{"compound": "SiH3SiH2SiH2 adsorbed on Si-terminated IrSi(011) (axes b < a < c) precovered with 5.1 F per nm²", "system": "1.57 nm² cell", "method": "r²SCAN+rVV10//rev-vdW-DF2", "remark": "the same calculation in rev-vdW-DF2 missed its lab check on clean surfaces", "formation energy w.r.t. SiH4(g) + H2(g) [eV]": -1.85}
{"compound": "4H-SiC(000-1), with one H on each top C atom, after adsorbing 1.0 HCl per nm²", "system": "0.98 nm² cell", "method": "r²SCAN+rVV10", "remark": "a rebuilt layer, which a real surface needn't reach; on the hexagonally stacked one of this polytype's two terraces; this method missed its lab check on level shifts", "valence band edge of the top half of the slab, referenced to the vacuum level [eV]": -4.84, "E_CBM − E_vac for the slab's top half [eV]": -1.92}
{"compound": "hydrogen interstitial (H_i) in amorphous In-Ta oxide with In:Ta = 5:1", "method": "DD-PBE0", "remark": "a learned potential made the glass; not checked against measurements; leaves out levels buried in the valence band; some of its traps are shallow in r2SCAN, and may ionise in a larger cell", "standard deviation of the filled Kohn-Sham defect-level position over sites, q = -1, as OH beside two trapped electrons [eV]": 0.25}
{"compound": "unmodified nickel (111)", "system": "ordered monolayer of the amine C8H19N (R-NH2 → RNH2*, R = octyl), 4.81 molecules per nm², 1 per cell", "method": "optB88-vdW on rev-vdW-DF2 geometries", "remark": "not checked against measurements", "monolayer formation energy per molecule from the uncoated substrate and the vapor (negative values favorable) [eV]": -1.71}
{"compound": "NbN", "space_group": "#187", "system": "substitutional scandium on the niobium site", "method": "DFT (r2SCAN)", "partial charge on scandium from Bader analysis [e]": 1.63, "atomic magnetic moment of scandium [μ_B]": 0.07, "trace of the relaxation volume tensor [Å3]": 0.3, "nearest Sc–N separation [Å]": 2.27, "nearest Sc–Nb separation [Å]": 2.87}
{"compound": "Si(100)-(2×1) surface made up of H–Si–Si–NH2 dimers with all NH2 groups on one side of the row", "system": "band of the N-C stretch of CH3 bonded to N (mixed with the C-C stretch of CH3 bonded to C; N-C stretch of CH2 bonded to C and N; 2 modes per cell) at the reacting site after the step N-H* + Hf(NEtMe)4 → N-Hf(NEtMe)3* + HNEtMe, 1.2 nm² cell", "method": "r²SCAN+rVV10", "remark": "the product may have lower forms", "average length of the bonds undergoing the stretching vibration [Å]": 1.450, "bond-projected interatomic force constant in Cartesian coordinates [eV/Å²]": 19.7, "contribution of the assigned motion to the band [%]": 32}
{"compound": "hydroxylated β-Ga2O3(010), with 5.8 terminal OH and 5.8 bridging OH per nm²", "system": "etch step *Ga + *OH + HBr(g) → *Ga-Br + H2O(g) (HBr turning OH into H2O), 1.37 nm² cell", "method": "r²SCAN+rVV10", "remark": "not checked against measurements", "pre-reaction adsorption energy (negative = favorable) [eV]": -0.44, "net energy change from isolated reactants to isolated products [eV]": -0.07, "reaction energy ΔE at the most favourable site found (isolated reactants to isolated products) [eV]": -0.72, "ΔE (separated reactants → adsorbed products) [eV]": -1.48}
{"compound": "dissociation of adsorbed SiHCl3 into adsorbed SiCl3 and H on CO-precovered Co/Si-terminated CoSi(100) (3.4 CO/nm²)", "system": "1.17 nm² cell", "method": "harmonic transition-state theory on RPBE//rev-vdW-DF2", "remark": "an earlier saddle may be higher; may be too fast, as any rise to the separated fragments isn't counted", "log₁₀ of the reaction probability per gas-surface collision at 300 °C, without blocking by the layer": -8.1}
{"compound": "Si-O bond-breaking step in the wet etch of SiF3-OTi(OH)3 (cluster model of Ti silicate) by aqueous F⁻", "system": "3 further explicit waters, etchant at 1 mol/L, associative path", "method": "r²SCAN-D4/SMD//B3LYP-D4", "remark": "this method missed its lab check; the metal has fewer neighbors than in many solids, so may react far more easily than its film; the metal may hold too few waters; forms with a further bridge, which can be much lower, were left out", "maximum Gibbs energy rise from the reactants or any minimum to a later transition state at 25 °C [kJ mol⁻¹]": 51.6, "base-10 logarithm of the per-bond Eyring rate in s⁻¹ at 25 °C and an etchant concentration of 1 mol L⁻¹": 3.7}
{"compound": "the aqueous cleavage of the Si-O bond of Si(OH)2F-OSiH3 (a cluster model of SiO2) by F⁻", "system": "4 further explicit waters, etchant at 1 mol/L, associative path", "method": "ωB97M-V/SMD//B3LYP-D4", "remark": "this method missed its lab check; the change with temperature is unreliable", "maximum Gibbs energy rise from the reactants or any minimum to a later transition state at 80 °C [kJ mol⁻¹]": 70.3, "base-10 logarithm of the per-bond Eyring rate in s⁻¹ at 80 °C and an etchant concentration of 1 mol L⁻¹": 2.5}
{"compound": "Si-terminated ZrSi2(021) slab with one Sn atom substituted for Si in its uppermost atomic plane", "system": "axes c < a < b", "method": "r²SCAN+rVV10 on rescaled rev-vdW-DF2 geometries", "remark": "the same calculation in rev-vdW-DF2 missed its lab check on pure metals", "energy change on replacing one silicon atom with tin (source: solid α-tin, sink: solid silicon) [eV]": -0.20, "segregation energy relative to the equivalent site 5.6 Å below the surface (negative if this site is favored) [eV]": -1.54}
{"compound": "amorphous ternary oxide containing gallium and zinc in a mole ratio of 1 to 2", "system": "O atom (bonded to 1 Ga and 3 Zn; 3.94 Å from the defect) at an O vacancy (charge 0; the missing O was bonded to 1 Ga and 3 Zn; nearest metals Zn at 1.7 Å, Zn at 1.8 Å, Zn at 1.9 Å, Ga at 3.0 Å and Zn at 3.2 Å)", "method": "HSE06 on r²SCAN geometries", "remark": "such values missed their lab check; a learned potential made the glass; includes a lasting rearrangement of the glass", "¹⁷O quadrupolar coupling constant C_Q [MHz]": -2.95}
{"compound": "amorphous ternary oxide containing indium and gallium in a mole ratio of 2 to 1", "system": "O atom (bonded to 3 In and 1 Ga; 2.87 Å from the defect) at an O vacancy holding one H (charge -1; as H on metal; the missing O was bonded to 3 In and 1 Ga; nearest metals In at 1.9 Å, Ga at 2.1 Å, In at 2.1 Å, In at 2.6 Å and In at 3.3 Å)", "method": "DFT (r2SCAN)", "remark": "not checked against measurements; a learned potential made the glass; the structure isn't a minimum in HSE06; it may ionize in a larger cell; metals trap two of the electrons, and in HSE06 such forms are almost never as stable as charge +1; without the cell's charged background, about 0.2 eV higher per unit of positive charge; with the core hole its sign may differ", "initial-state O 1s binding energy relative to the average for oxygen in the defect-free film [eV]": -0.01, "initial-state O 1s core-level shift (CLS) from the same atom's binding energy in the pristine structure [eV]": -0.39}
{"compound": "H2O2(ads) → 2 OH(ads) on Rh(111) with 6.0 preadsorbed Cl atoms per nm²", "system": "1.01 nm² cell", "method": "rev-vdW-DF2", "remark": "this method missed its lab check on clean surfaces' barriers; the saddle has no imaginary mode on a rigid slab; the saddle is mainly another motion than the bond's breaking", "transition-state energy relative to the separately adsorbed products [eV]": 2.21}
{"compound": "InGaZnO4", "space_group": "#10", "system": "substitutional technetium on the gallium site, Ga and Zn ordered in rows, charge +1, spin 3/2, about Cs symmetry, nucleus: Tc with 5 O at 1.89 to 2.09 Å, part of the defect and with the most spin", "method": "hybrid DFT (HSE06)", "remark": "transition-metal guests' couplings missed their lab check; the orbital term is left out, and may be large", "⁹⁹Tc principal hyperfine coupling constant of smallest magnitude [MHz]": -303, "intermediate-magnitude principal value of the ⁹⁹Tc hyperfine tensor [MHz]": -324, "⁹⁹Tc principal hyperfine coupling constant of largest magnitude [MHz]": -358, "core-polarisation contribution to the ⁹⁹Tc Fermi contact term [MHz]": -77.1}
{"compound": "the reaction SiBrCl* → SiCl* + Br* on Sc/Si-terminated ScSi(010) (axes c < a < b)", "method": "rev-vdW-DF2", "remark": "the saddle is mainly another motion than the bond's breaking", "length of the breaking Si-Br bond in the transition state [Å]": 2.77, "magnitude of the TS imaginary frequency with the slab atoms held fixed [cm-1]": 12, "net Bader charge of the adsorbate at the transition state [e]": -1.48, "zero-point vibrational energy correction to the forward reaction barrier [eV]": 0.00}